At the r2SCAN+U shifted to the HSE06 gap level, KMnGa2(PO4)3·2H2O [C2/c] shows a direct optical absorption onset E_onset at 1 μm⁻¹ of 6.41 eV, a calculated absorption onset relative to the band gap of 1.59 eV, a direct optical absorption onset E_onset at 10 μm⁻¹ of 7.97 eV, an α at 589 nm (direct transitions only) of 0.00 per μm and a theoretical maximum power conversion efficiency of a 0.5 μm thick solar cell from direct absorption of 0.0 %.
At the r2SCAN+U level, BaCr2PaO8 [P-1] shows an effective density of states for holes at T = 300 K of 2.5e+20 per cm³, a VB1–VB2 splitting in the spin channel of the VBM of 0.01 eV and an absolute energy difference between the majority- and minority-spin VBMs of 2.10 eV.